Computed values

crystal	space group	system	theory	remark	result
isolated ZnO(100) slab of 4 cation planes built from the B1 (Fm-3m) phase	-	bare	HSE06 on r²SCAN+rVV10 geometries	not checked against measurements	surface energy (mean of both faces) 0.65 J/m2; energy relative to the bulk wurtzite (P63mc) phase 450.6 meV per cation; energy of the crystal that it was cut from relative to the bulk wurtzite (P63mc) phase 265.5 meV per cation; magnitude of the difference between its faces' vacuum levels 0.00 eV
low-density a-InGaZnO4 model with ρ = 5.24 g·cm⁻³	-	O atom (neighbours Zn at 1.96 Å (which has 4 O), Zn at 2.08 Å (4 O), Zn at 2.11 Å (4 O), In at 2.14 Å (5 O)), defect-free, quenched sample 4, 1 eV broadening, energy scale calibrated to ZnO's measured peak	r²SCAN with a full core hole	such values missed their lab check; a learned potential made the glass	onset of the O K-edge absorption (where the cross-section reaches 0.25 Mb) 531.70 eV; centroid of the O K-edge absorption (over 528 to 548 eV) 538.24 eV; peak energy of the O K-edge absorption (1st of 2 peaks) 534.0 eV; peak energy of the O K-edge absorption (2nd of 2 peaks) 544.1 eV
monocation [In(C6H6O7)(H2O)4]⁺ in water solution	-	pentagonal bipyramidal, singlet, ligand bound by 1 alcohol OH and 2 carboxyl O, protonated at carboxyl O and coordinated alcohol O; ligand, in any protonation state: citrate	B3LYP-D4/C-PCM with 12 explicit outer waters	-	mean bond length from In to the ligand's carboxyl O 2.192 Å; mean bond length from In to the ligand's alcohol OH 2.356 Å; mean bond length from In to water 2.253 Å; number of hydrogen bonds donated to the outer waters 8; number of hydrogen bonds accepted from the outer waters 4
splitting of surface-bound SiO into adsorbed oxygen and silicon atoms on Al/Ir-terminated IrAl(110)	-	-	harmonic transition-state theory on RPBE//rev-vdW-DF2	a pose that displaces a surface atom is lower; only an estimate, as no saddle converged	log10 of the forward rate constant in s⁻¹ (200 °C) 3.7; log10 of the forward rate constant in s⁻¹ (300 °C) 5.2; log10 of the forward rate constant in s⁻¹ (400 °C) 6.2
amorphous In-Ga-Zn oxide (In:Ga:Zn = 1:3:6)	-	O atom (bonded to 1 Ga and 3 Zn; 3.48 Å from the defect) at interstitial H (charge +1; as a hydroxyl; nearest metals Ga at 2.4 Å, Zn at 2.4 Å, Ga at 2.6 Å, In at 2.9 Å and Ga at 3.1 Å)	HSE06 on r²SCAN geometries	such values missed their lab check; a learned potential made the glass	quadrupole coupling C_Q of ¹⁷O -2.03 MHz
HfZrO4	Pc	Si on Hf's site next to interstitial O, polar orthorhombic phase, Hf and Zr in alternate (001) planes, charge 0, C1 symmetry, local vibrational mode: the only one, mainly a stretch of O-O	HSE06 at r²SCAN's lattice	its lab check passed, but had no case like this; the structure may be metastable in r2SCAN	harmonic wavenumber 1109 cm-1
MoF2* + H* → MoF* + HF* step on the (110) surface of Mo	-	-	harmonic transition-state theory on optB88-vdW//rev-vdW-DF2	the same calculation in rev-vdW-DF2 missed its lab check on barriers; a lower path, on which other bonds change too, may exist	log10 of the forward rate constant in s⁻¹ (200 °C, per site at unit coverages) -10.8; log10 of the forward rate constant in s⁻¹ (300 °C, per site at unit coverages) -6.4; log10 of the forward rate constant in s⁻¹ (400 °C, per site at unit coverages) -3.3; log10 of the backward rate constant in s⁻¹ (300 °C, per site at unit coverages) 9.4
Au	Fm-3m	substitutional Ru solute on the Au site at a coherent (111) twin boundary	RPBE on r²SCAN geometries	not checked against measurements	segregation energy (on the site nearest the fault plane, negative if bound) 0.064 eV; segregation energy (on the lowest site near the fault, negative if bound) 0.042 eV
gas-phase reaction FeCpI(CO)2 → FeI(CO)2 + Cp	-	-	a collision-limit estimate on ωB97M-V//PBE0-D3(BJ)	not checked against measurements; unsure, as CCSD(T) disagrees; a ground state's spin is unsure	log10 of an upper bound on the high-pressure rate constant in s⁻¹ (200 °C) -8.5; log10 of an upper bound on the high-pressure rate constant in s⁻¹ (300 °C) -3.2; log10 of an upper bound on the high-pressure rate constant in s⁻¹ (400 °C) 0.5
SiGe (space group F-43m) doped with 3.7×10²⁰ cm⁻³ Sb occupying 1.56% of the Ge sublattice	-	ordered alloy, periodic array of neutral dopants, at the undoped r2SCAN lattice, no spin-orbit coupling	DFT-r2SCAN	not checked against measurements	Fermi level above the conduction band edge (undoped host with as many electrons in rigid bands) 0.150 eV; density of states at the Fermi level (undoped host with as many electrons in rigid bands) 3.7e+21 per eV per cm³
clean CoSi2(111) with the surface stacking sequence Si/Co/Si	-	C atom (bonded to 3 H and C) of intact adsorbed EtCOOH, coverage 0.91 per nm²	r²SCAN ΔSCF on r²SCAN+rVV10 geometries	its lab check passed, but had no case like this; at best metastable, as a reacted form is lower; the hole is probably overscreened in this small cell; a charge-transfer final state, so the main line may lie higher	core-level C 1s binding energy (from the Fermi level, calibrated to one measured line) 285.68 eV
silanol-terminated alpha-cristobalite SiO2 (101) surface, 4.9 OH nm⁻², all single silanols	-	etch step (*NH)(*O)2SiF + H(g) → (*O)2SiHF + *NH• (H• breaking the Si-N back bond, from the Si side; NH in place of one of the site's O neighbours), 1.63 nm² cell	HSE06-D3(BJ)//r²SCAN+rVV10	not checked against measurements	adsorption energy before reaction (negative if bound) -0.04 eV
amorphous HfO2 with 6.7×10¹⁴ OH/cm²	-	reaction WCl5 → WCl4* + Cl*, 1.19 nm² cell	optB88-vdW//r²SCAN+rVV10	not checked against measurements; one patch of a glass that a learned potential made; other bonds change too	reaction energy (from the separated reactants to the adsorbed products) -3.30 eV
rock-salt TiC	Fm-3m	Ge on Ti's site	DFT-PBEsol	not checked against measurements	isotropic principal value of the elastic dipole (positive if it expands the crystal) 1.4 eV
CH2CH2OH adsorbed on Ru(0001) precovered with 1.9 (EtCp) per nm²	-	1.59 nm² cell	rev-vdW-DF2	this method missed its lab check on clean surfaces; the clean surface's cell may differ in width	change in adsorption energy from the clean surface (positive if weaker) 0.22 eV
beta-Si3N4	P63/m	Mg_Si, charge -2, no free-carrier scattering, averaged over directions	r²SCAN + T-matrix and Boltzmann transport	this method missed its lab check on dopants that give free carriers; the defect's scattering is probably a little low; this method makes the pure crystal's conductivity far too high; a defect's relative effect may be much too large	threshold defect concentration (lowering the lattice thermal conductivity at 300 K by 10%) 7.4e+18 cm⁻³; threshold defect concentration (lowering the lattice thermal conductivity at 300 K by 50%) 1.2e+20 cm⁻³